Ni2AlB2 (#65) by r²SCAN -> B_0 210 GPa
Be3ZnPo4 (#156) by r²SCAN+rVV10 -> B_0 50 GPa
LiPt2Al (I4/mmm) by r²SCAN+rVV10 -> B_0 177 GPa
Li4Pr2BeSiO8 (#111) by r²SCAN -> B_0 139 GPa
Sc2RuTe2 (#122) by r²SCAN -> B_0 85 GPa
Ag2Ti8N9 (P-3m1) by r²SCAN -> B_0 223 GPa
KTa14Nb4Se4 (#123) by r²SCAN -> B_0 85 GPa
RbCuZrS3 (#62) by r²SCAN -> B_0 41 GPa